DFT results

Crystal & System & Theory & Remark & Result \\
\hline
α-cristobalite SiO2(101) with 4.9 single silanols per nm² & etch step (*O)SiF3 + H2S(g) → *OH + SiF3(SH)(g) (H2S breaking the last Si-O back bond; once the site has reacted with 2 HF), 1.63 nm² cell & HSE06-D3(BJ)//r2SCAN+rVV10 with a ωB97M-V cluster correction & r2SCAN+rVV10 missed its lab check on barriers & activation energy from the adsorbed state 2.06 eV; transition state energy ETS referenced to the free reactants 1.57 eV; E(TS) − E(adsorbed products) 1.29 eV \\
dimerized Si(100)-(2×1) with one terminal Si-Cl bond per dimer atom & etch step (*Si)2(*SiCl)CCl + HCl(g) → (*Si)(*SiCl)CHCl + *SiCl (HCl breaking the C-Si back bond; C in place of the reacting Si atom), periodic slab with a lateral area of 1.18 nm² & HSE06-D3(BJ)//r2SCAN+rVV10 & r2SCAN+rVV10 missed its lab check on barriers; a higher saddle may lie on the way & activation energy from the adsorbed state 1.99 eV; transition state energy ETS referenced to the free reactants 1.81 eV; backward activation energy Ea,b 2.09 eV; effective activation energy Ea,eff (greatest rise from any state to any later state) 1.99 eV \\